First-principles data

When the Ta$_{3}$AlC$_{2}$(0001) [P6$_{3}$/mmc]/ZrAl$_{3}$(101) [I4/mmm] interface is calculated with r2SCAN+rVV10, the work of separation is 3.97 J m⁻², the minimum interfacial distance is 2.50 angstrom and the contact potential difference Φ(Ta$_{3}$AlC$_{2}$) − Φ(ZrAl$_{3}$) is 0.927 eV. We ran r2SCAN+rVV10 with HSE06 band edges on LaAlO$_{3}$(10-14) [R-3c] covered by BP(110) [F-43m] and found that its valence band step from LaAlO$_{3}$ to BP is 3.50 eV and its conduction band step from LaAlO$_{3}$ to BP is 0.203 eV. We ran HSE on orthorhombic Se1 Si1 (Cmc2$_{1}$) and found that its calculated VBM–CBM gap is 1.02 eV. We ran r²SCAN on the (10-13) surface of trigonal C1 Ge2 Ti6 (P-3m1) and found that its electron work function is 3.58 eV. When Ge(100) [Fd-3m] covered by MgBr$_{2}$(0001) [P-3m1], coincidence cell 2 is calculated with r2SCAN+rVV10 with HSE06 band edges, the valence band step from Ge to MgBr$_{2}$ is -3.77 eV and the conduction band step from Ge to MgBr$_{2}$ is 1.02 eV. When the RuTe$_{2}$(100) [Pa-3]/GaSb(110) [F-43m] interface is calculated with r2SCAN+rVV10, the work of separation is 0.964 J m⁻², the minimum interfacial distance is 2.49 angstrom and the interface dipole (ID) is 0.122 eV. We ran r2SCAN+rVV10 on the Ti$_{2}$GaN(0001) [P6$_{3}$/mmc]/Ag(111) [Fm-3m] interface and found that its work of separation is 3.70 J m⁻², its minimum interfacial distance is 2.87 angstrom and its contact potential difference Φ(Ti$_{2}$GaN) − Φ(Ag) is 0.441 eV. We ran r2SCAN+rVV10 with HSE06 band edges on ZnSiN$_{2}$(120) [Pna2$_{1}$] covered by ScAlN$_{2}$(100) [Pmc2$_{1}$] [wurtzite (11-20)] and found that its valence band step from ZnSiN$_{2}$ to ScAlN$_{2}$ is 1.96 eV and its conduction band step from ZnSiN$_{2}$ to ScAlN$_{2}$ is 1.29 eV. We ran r2SCAN+rVV10 on the Sb$_{2}$Te$_{2}$Se(0001) [R-3m]/Al$_{2}$O$_{3}$(0001) [R-3c] interface and found that its work of separation is 0.420 J m⁻², its minimum interfacial distance is 3.00 angstrom and its interface dipole (ID) is -0.674 eV. We ran r2SCAN+rVV10 with HSE06 band edges on P6222 NbSi2(0001) on P-3m1 MgO2H2(0001) (remark: this method failed a lab check: a barrier's change between two metals on one substrate) and found that its Schottky barrier to the conduction band is 2.55 eV and its Schottky barrier to the valence band is 3.99 eV. We ran r2SCAN+rVV10 on the C(100) [Fd-3m]/ZnO(10-10) [P6$_{3}$mc] interface, coincidence cell 3 and found that its work of separation is 2.69 J m⁻², its minimum interfacial distance is 1.44 angstrom and its interface dipole (ID) is 1.29 eV. When the SnSe(100) [Pnma]/Al$_{2}$O$_{3}$(0001) [R-3c] interface is calculated with r2SCAN+rVV10, the work of separation is 0.745 J m⁻², the minimum interfacial distance is 2.44 angstrom and the interface dipole (ID) is 0.727 eV. We ran r2SCAN+rVV10 with HSE06 band edges on P63/mmc AuSn(0001) on C2/m Sb2AsS2(20-1) (remark: this method failed a lab check: a barrier's change between two metals on one substrate) and found that its Schottky barrier to the conduction band is 0.368 eV and its Schottky barrier to the valence band is 0.238 eV. When the Cd$_{0.625}$Zn$_{0.375}$S–Ge heterointerface on a (110) Ge substrate is calculated with HSE06+SOC (remark: this method failed a lab check: barrier for electrons), the conduction band step from Cd0.625Zn0.375S to Ge is 0.281 eV. When Im-3m W(110) on Fd-3m Gd2Sn2O7(110) is calculated with r2SCAN+rVV10 (remark: this method failed a lab check: work of separation), the work of separation is 1.51 J m⁻². When Fm-3m BaF2(110) on F-43m ScNiBi(110), fit 2 is calculated with r2SCAN+rVV10, the work of separation is 0.670 J m⁻², the minimum interfacial distance is 2.08 angstrom and the interface dipole (ID) is -2.79 eV.